MgInBi in Pnma, (001) surface, 12.8 Å thick film by GGA-PBEsol → ⟨d$_{NN}$⟩ 3.007 Å, geometric slab thickness excluding atomic radii 11.41 Å, minimum interatomic distance 2.861 Å
GeTe in P212121, sheet, 1 layer by HSE03 → E$_{vac}$ − E$_{VBM}$ 4.98 eV
NaSr3Sb2H in Immm, (010) surface, 12.2 Å film by LDA → E$_{vac}$ − E$_{VBM}$ 2.14 eV
YWN$_3$ in R3c, neutral Y vacancy, 40-site supercell, all Δμ = 0 relative to the elemental phases by MACE-MPA-0 (machine-learned potential) → formation energy E$_f$ 6.70 eV
Mo3GeSi5 in Imm2, (110) surface, 12.2 Å film by v2-sregTM → vacuum work function 4.58 eV
In$_2$SbBi in P$\bar{4}$m2, Tl replacing In, site fraction 1/16 by BEEF-vdW → computed gap between the highest occupied and lowest unoccupied levels 0.000 eV
Pt$_5$PdCu$_4$ in P4/mmm by HSE06 (remark: doubtful) → D(E) averaged from about 0.2 eV below to about 0.2 eV above E$_F$ 0.600 states/eV per atom
YSc$_2$N$_3$ in P$\bar{3}$m1, neutral Y vacancy, 24-site supercell, all Δμ = 0 relative to the elemental phases by WC (remark: doubtful: it includes the strain energy of another functional's geometry) → formation energy E$_f$ 8.91 eV
K$_2$TaNbO$_6$ in Cm, Zr replacing Nb, site fraction 1/4 by r²SCAN (remark: doubtful: the moment doesn't fit the electron count, so bands are partly filled on this k-mesh) → total magnetic moment per cell 0.762 Bohr magnetons, max. atomic spin moment m$_s$ 0.051 Bohr magnetons
orthorhombic CaVO3 in Pnma by vdW-DF-cx → D(E) averaged from about 0.4 eV below to about 0.4 eV above E$_F$ 0.361 states/eV per atom
Sb$_6$STe$_8$, neutral S-on-Sb antisite defect (site 3 of 3) in a sheet, 30-site supercell, all Δμ = 0 relative to the elemental phases by GGA-PBEsol → formation energy E$_f$ 1.48 eV
Sr$_2$LuBiO$_6$ in C2/m, Hf replacing Lu, site fraction 1/4 by GGA-PBEsol → computed largest eigenvalue gap in the neighborhood of the Fermi level 2.109 eV, computed gap between the highest occupied and lowest unoccupied levels 0.000 eV
Ru$_3$Ir$_2$NiAl$_2$ in P4/mmm, (110) surface, 3.9 Å thick film by HSE06 → vacuum work function 4.78 eV
InGaNAs in Cm, neutral O interstitial, 32-atom cell, from the pure elements by WC (remark: doubtful: it includes the strain energy of another functional's geometry) → formation energy E$_f$ -1.39 eV
AuGaS2 in R-3m, (11-20) surface, 5.4 Å film by optPBE-vdW (remark: doubtful: it includes the strain energy of another functional's geometry) → surface formation energy 0.49 J/m2
GdMn$_2$Si$_2$ in I4/mmm, (100) surface, 7.7 Å thick film by GGA-PBEsol → surface formation energy 2.25 J/m2
Ba4Ta2O9 in P63/m, Cs substituting for Ba (site 2 of 3), 1 in 8 by r²SCAN → lattice parameter along the a axis 6.102 Å, lattice constant c 17.46 Å, average nearest-neighbor distance at the 6-coordinate dopant site 3.006 Å, atomic volume change ΔΩ/Ω$_0$ 5.876 %
CuAlGe in F-43m, (110) surface, 10.1 Å film by TM (remark: doubtful: it includes the strain energy of another functional's geometry) → surface formation energy 1.30 J/m2
Y$_5$CuIn$_4$ in P4/mmm by PET-OMat-S (machine-learned potential) → frequency of the lowest Γ-point optical mode (negative values denote imaginary frequencies) 39.32 cm-1
AgAu$_3$Al$_2$ in Amm2 by MACE-MPA-0 (machine-learned potential) → volume 16.9 Å^3/atom
HfTa2SnSe8 in P2/m, neutral Ta vacancy, 36-atom cell by rVV10 → D(E) averaged from about 0.4 eV below to about 0.4 eV above E$_F$ 0.313 states/eV per atom
SmCoGe in Pnma by MACE-MPA-0 (machine-learned potential) → isotropic shear modulus μ (Hill approximation) 52.06 GPa, Hill-averaged Young's modulus 132.7 GPa, Voigt-Reuss-Hill Poisson ratio ν$_{VRH}$ 0.275, longitudinal sound velocity v$_l$ (polycrystalline) 4.419 km s⁻¹, isotropic aggregate V$_S$ 2.463 km s⁻¹, Debye temperature (elastic) 310.5 K
MgPbSnS3 in P3m1, (11-20) surface, 9.9 Å film by HSE06 → computed band gap E$_g$ 1.15 eV
pilsenite (Bi4Te3) in R-3m, (11-20) surface, 11.2 Å film by LDA → vacuum work function 4.56 eV